First-principles data

Compound, Symmetry, System, Theory, Remark, "κL along b at 300 K (BTE, HSE06, one element's mass modified) [W/m-K]", "κ_lat,c (300 K, BTE, HSE06, mass substitution on one element) [W/m-K]"
orthorhombic LaMoO₃, "Pnma, #62", "temperature: 300, mass of: La, mass: 88.9", "Boltzmann equation in the hybrid HSE06, with La's mass set to 88.9", without scattering by spins, 4.96, 5.78
rhombohedral LaCr₃(BO₃)₄, "R32, #155", "temperature: 300, mass of: La, mass: 45.0", "Boltzmann equation in the hybrid HSE06, with La's mass set to 45", without scattering by spins, 10.54, 12.21
tetragonal FeCrWO₆, "P4₂nm, #102", "temperature: 300, mass of: W, mass: 127.6", "Boltzmann equation in the hybrid HSE06, with W's mass set to 127.6", without scattering by spins, 8.82, 8.25
orthorhombic MgFeCrO₄, "Imma, #74", "temperature: 300, mass of: Mg, mass: 137.3", "Boltzmann equation in the hybrid HSE06, with Mg's mass set to 137.3", without scattering by spins, 24.56, 22.33
tetragonal Y₅CuS₄, "I4/m, #87", "temperature: 300, mass of: Cu, mass: 254.0", "Boltzmann equation in the hybrid HSE06, with Cu's mass set to 254", "without scattering by electrons; metallic, and in good metals electrons carry most of the heat; the lattice part leaves out scattering by electrons, so may be too high", 8.91, 12.46